Computed values

MgZn₂WN₄ (#121), (100) face, 11.7 Å film; N12; electron affinity χ: 5.2 eV